According to r2SCAN meta-GGA, Li₂CaBeN₂ (P4̄2₁m) has a highest vibration at Γ, without the longitudinal shift of 1247 cm⁻¹, a frequency of the strongest infrared line of 1247 cm⁻¹, a share of the strongest infrared line in the strength of all of 29 %, a strength of the strongest infrared line of 1187 km/mol per formula unit and a strength per volume of all the infrared lines of 56.22 km/mol per Å³.